According to r2SCAN, monoclinic ordered Ge0.5Si0.5O2 (P21) (under uniaxial strain of +1.5% in the [100] direction) has a volume of 15.6 Å³/atom.